{"formula": "Bi4Te3S3", "sg": "R3m", "case": "Sn atom occupying a Bi lattice site", "xc": "the study of a defect in HSE06 (with r²SCAN+rVV10's lattice and size correction)", "depth of the defect donor level from the conduction band edge (HSE06 hybrid functional) [eV]": 0.08, "HSE06 acceptor ionisation energy of the defect, measured from the top of the valence band [eV]": 0.68, "HSE06 depth of the defect's deepest level from the nearer band edge [eV]": 0.08}